Q: What does vdW-DF-cx give for the NiPd(100) surface in Pmmn, orthorhombic (thickness t = 6.7 Å)?
A: The work function Φ is 4.35 eV.

In the lab, CHf (Fm-3m) shows a work function of 3.47 eV (298 K).
Q: What does PBEsol give for the rocksalt CHf(001) surface (thickness t = 9.2 Å)?
A: The work function Φ is 3.99 eV.

Q: What does LDA give for a freestanding sheet of GeS$_2$?
A: The VBM depth below vacuum is 5.36 eV.

Q: What does revPBE give for the Rh$_2$Sn(010) surface in Pnma, orthorhombic (thickness t = 8.4 Å)?
A: The calculated bandgap is 0.00 eV.